COOH adsorbed on Ru(10-15) precovered with 1.2 dmbd per nm², 1.69 nm² cell, dmbd: 2,3-dimethylbutadiene / optB88-vdW//rev-vdW-DF2 (remark: the same calculation in rev-vdW-DF2 missed its lab check on clean surfaces) / formation energy referenced to gas-phase H2O, CH4 and H2: 0.62 eV